Computed values

formula, symmetry, system, theory, remark, surface energy [J/m2]
SrNdAlGeO6 (10-14), #146, -, r2SCAN, -, 1.52
BaCN2 (21-31), #166, -, r2SCAN+rVV10, -, 0.41
Ba3TiO5, I4/mcm, (301) surface, r2SCAN, may be polar, 0.78
skutterudite NiP3 (100), -, no spin, r2SCAN, -, 0.88
Ba2BiI, R-3m, (10-17) surface, r2SCAN, -, 0.30
RuOsTe4, P212121, (100) surface, r2SCAN+rVV10, -, 1.26
Nb2TeBr3 (110), #12, -, r2SCAN+D4, -, 0.18
PaPd6Sn (110), #225, -, r2SCAN, -, 1.41
Li2CuVS4 (100), #121, -, r2SCAN, -, 0.31
MoZn3In8Sn4Sb15Se (010), #8, -, r2SCAN+rVV10, perhaps lowered by a distortion, 0.52
Sc2ZrRe5 (01-12), #166, -, r2SCAN, -, 2.72
CsSc2SnTe2, P-3m1, (01-13) surface, r2SCAN, -, 0.38